Simulation summary

OH-terminated amorphous SiO2 (4.1 OH nm⁻²), HfCl4 adsorbed on a full inhibitor layer of tris(dimethylamino)(methyl)silane (bound by SiMe(NMe2)3 + H* → SiC5H15N2* + C2H7N; 1.4 per nm²), 1.45 nm² cell by transition-state theory on r2SCAN+rVV10 (remark: not checked against measurements; one patch of a glass that a learned potential made; the slab has a lower form; with estimated vibrations) -> activation energy of non-dissociative desorption at 250 °C (Arrhenius) 0.81 eV, log10 of the frequency factor for molecular desorption in s⁻¹ at 250 °C 17.2, log10 of the rate constant for non-dissociative desorption in s⁻¹ at 150 °C 7.6, log10 of the rate constant for non-dissociative desorption in s⁻¹ at 250 °C 9.4, log10 of the rate constant for non-dissociative desorption in s⁻¹ at 350 °C 10.7